Formula  Case  Theory  Remark  Result
a free-standing (011) film of 12 cation layers cut from polar orthorhombic (Pca21) HfO2  polar axis c, with 1 × (F⁻ added on the positive face and O replaced by F on the negative face) per 37 Å² cell  r2SCAN+rVV10  not checked against measurements  mean cation Bader charge in cation layer 7 (counted from the polarization's positive face) 2.66 e; mean cation Bader charge in cation layer 8 (counted from the polarization's positive face) 2.66 e; mean cation Bader charge in cation layer 9 (counted from the polarization's positive face) 2.66 e; mean cation Bader charge in cation layer 10 (counted from the polarization's positive face) 2.66 e; mean cation Bader charge in cation layer 11 (counted from the polarization's positive face) 2.68 e; mean cation Bader charge in cation layer 12 (counted from the polarization's positive face) 2.61 e
polar o-phase (Pca21) Hf₀.₅Zr₀.₅O₂ (011) film with 8 layers of metal ions and vacuum on both sides  polar axis c, Hf and Zr in alternate planes, with 1 × (O replaced by N on the positive face and H⁺ added on the negative face) per 37 Å² cell  r2SCAN+rVV10  not checked against measurements  mean cation Bader charge in cation layer 7 (counted from the polarization's positive face) 2.68 e; mean cation Bader charge in cation layer 8 (counted from the polarization's positive face) 2.62 e
polar o-phase (Pca21) ZrO₂ (001) film with 8 layers of metal ions and vacuum on both sides  polar axis along c, 2 H₂O adsorbed on each surface and 1 H⁺ transferred from the positive to the negative surface per 27 Å² cell  r2SCAN+rVV10  not checked against measurements  mean cation Bader charge in cation layer 7 (counted from the polarization's positive face) 2.68 e; mean cation Bader charge in cation layer 8 (counted from the polarization's positive face) 2.69 e